First-principles data

| Compound | Symmetry | Theory | Absorption of a small sphere in water (400 to 700 nm) [μm²/μm³] | Absorption of a small sphere in water (700 to 1350 nm) [μm²/μm³] |
|---|---|---|---|---|
| Y4Rh3Ir | P4/mmm | r2SCAN | 25 | 5.5 |
| AlPd₄Y₅ | P4/mmm, no. 123 | r2SCAN | 27 | 7.4 |
| CaCuSi2 | Cmcm | r2SCAN | 15 | 8.0 |
| AgAlYZn | F4̄3m, no. 216 | r2SCAN | 14 | 6.1 |
| MgNi₂Sc | P4/mmm, no. 123 | r2SCAN | 21 | 6.5 |
| AlB₆Hf₂ | P6/mmm, no. 191 | r2SCAN | 13 | 6.8 |
| Ca₂Ge₄IrNi₃ | P4̄m2, no. 115 | r2SCAN | 25 | 4.8 |
| Ag₅Al₆Zn | Cmmm, no. 65 | r2SCAN | 14 | 1.2 |
| Pt₃Y₄ | R3̄, no. 148 | r2SCAN | 23 | 5.0 |
| Ca3Rh2Sb3 | Cmcm | r2SCAN | 19 | 8.1 |
| CaP₂U | R3̄m, no. 166 | r2SCAN | 11 | 2.9 |
| AuInSn | P4₂/mmc, no. 131 | r2SCAN | 12 | 3.0 |